DFT results

Within MACE-MPA-0 (machine-learned potential), Ta$_{2}$MoCo (space group P4/mmm) (remark: without LO-TO splitting) is found to have a highest zone-center phonon of 191 cm-1. Within r2SCAN, the (10$\bar{1}$0) facet of TaMoAs$_{2}$ (space group P$\bar{3}$m1) (8.6 Å film) is found to have a mean distance to the nearest neighbour of 2.494 Å, a distance between the film's outermost nuclei of 7.885 Å and a shortest distance between two atoms of 2.406 Å. Within r²SCAN+rVV10, the (10$\bar{1}$1) facet of Co$_{2}$PtNi$_{2}$ (space group R$\bar{3}$m) (4.4 Å film) is found to have a computed band gap of 0.00 eV. Within r2SCAN, SrS2 (space group C2/c) is found to have a formation energy of -1.65 eV/atom. Within HSE06, a thin film exposing the (010) face of BaRh$_{2}$In$_{5}$ (about 8 Å thick (on the ordered crystal's own axes), with Mg for the outermost In) is found to have a computed band gap of 0.00 eV. Within PBEsol, Pb$_{\mathrm{Al}}$ (3-fold site) in IrAl$_{3}$ (space group P6$_{3}$/mmc) (4.17% Pb) is found to have a lattice constant a of 4.341 Å, a lattice constant c of 7.710 Å, a mean distance from the doped site to its 3 nearest neighbours of 2.781 Å and a change in volume per atom of 3.138 %. Within rVV10, a nanosheet of HfVSe$_{3}$Te (space group Cm) (2 layers) is found to have a magnetic moment of 0.21 μB/atom. The (110) facet of thortveitite-type Sc$_{2}$Ge$_{2}$O$_{7}$ (space group C2/m) (15.4 Å film) was studied in HSE06, where its computed smallest direct gap equals 5.941 eV. Within PBEsol, the (10$\bar{1}$1) facet of FeNi$_{6}$ (space group R$\bar{3}$) (4.1 Å film) is found to have a work function of 4.67 eV. Within HSE06, ordered Rb$_{0.5}$K$_{2.5}$P (space group P3m1) is found to have a computed band gap of 0.75 eV. A nanosheet of HfZr$_{2}$NbS$_{8}$ (space group C2/m) (1 layer) was studied in r2SCAN, where its density of states within about 0.2 eV of the Fermi level equals 0.328 states/eV per atom. Ge substituting for Se (site 2 of 2) in NbSe2 (space group P63/mmc) (1 in 32) was studied in TM, where its density of states within about 0.4 eV of the Fermi level equals 0.619 states/eV per atom. Within HSEsol, the (100) facet of Pb$_{3}$Sn$_{2}$SSe$_{4}$ (space group I4/mmm) (4.2 Å film) is found to have an ionization potential of 5.15 eV. Within WC, Ti$_{2}$Mo$_{3}$Si$_{3}$ (space group C2/c) is found to have a density of states within about 0.4 eV of the Fermi level of 0.641 states/eV per atom. Within HSE06, neutral Sn$_{\mathrm{i}}$ in Pb$_{3}$SnS$_{4}$ (space group Pmm2) (32-atom cell, from the pure elements) (remark: doubtful: it includes the strain energy of another functional's geometry) is found to have a formation energy of 3.15 eV. Cd$_{\mathrm{In}}$ (6-fold site) in In$_{3}$Bi$_{3}$S$_{8}$ (space group R$\bar{3}$m) (1 in 6) was studied in r2SCAN, where its density of states within about 0.4 eV of the Fermi level equals 0.204 states/eV per atom.